First-principles data

BEEF-vdW gives CaSnGeP2 (R3m) a median optical transition energy of 2.854 eV.
SG4 predicts that a neutral S monovacancy (V_{S}) (site 2 of 3) in Cd₆S₅Se (C2) (36 atoms per supercell, pure elements as reference) (remark: doubtful: it includes the strain energy of another functional's geometry) has a defect formation energy of 2.69 eV.
HISS gives HfTi₄C₅ (R3̄m) a density of states within about 0.4 eV of the Fermi energy of 0.086 states/eV per atom.
DFT (PBEsol) predicts that a Ti₅Ni₆Al(001) slab (Immm) (film thickness 17.9 Å) has a density of states within about 0.2 eV of the Fermi energy of 1.134 states/eV per atom.
revTPSS predicts that AgCuAlGaSe₄ (Pm) has an enthalpy of mixing ΔH_mix from the Amm2 end members AgCuAl₂Se₄ and AgCuGa₂Se₄ of 0.779 meV per atom.
DFT (PBEsol) predicts that the (10-10) surface of TaW4Mo (P-3m1) (11.7 Å film) has a γ_surf of 3.81 J/m2.
DFT (r2SCAN) predicts that Se substituting for S (site 1 of 2) in Cs2Ni3S4 (P63/mmc) (1 in 16) has a calculated largest eigenvalue gap in the neighborhood of the Fermi level of 1.038 eV and a calculated energy of the lowest unoccupied state relative to the highest occupied state of 1.038 eV.
r2SCAN+SOC predicts that neutral Zr on the Ge site (Zr_{Ge}) in Zr₄GeP₂ (P2₁/m) (28 atoms per supercell, pure elements as reference) (remark: doubtful: it includes the strain energy of another functional's geometry) has a defect formation energy of 3.71 eV.